Calculated properties

[DFT-r2SCAN] PbSrZr₂O₆ (space group Pmm2) (remark: doubtful): electron effective mass m* = 1.17 m_0
[HSE03] MoSe2, sheet: valence band maximum below the vacuum level = 5.60 eV
[revPBE] γ′-Fe₃PdN: DOS within ~0.2 eV of EF = 0.789 states/eV per atom, spin polarization near the Fermi level = -73.74 %, largest atomic spin magnetic moment = 2.692 Bohr magnetons
[LAK] MoCr₃O₈ (space group P2/m), -0.8% [001] uniaxial strain: total magnetic moment per atom = 0.62 μB/atom